Calculated properties

* NiCrF₆ [R3̄, No. 148]: PBEsol minimum optical phonon frequency ω_min at the Γ point (imaginary modes negative) 136.6 cm⁻¹
* Na₂Pd₃O₄ [Immm, No. 71], [001] axis strained uniaxially by +1%: MACE-MPA-0 (machine-learned potential) minimum optical phonon frequency ω_min at the Γ point (imaginary modes negative) 76.23 cm⁻¹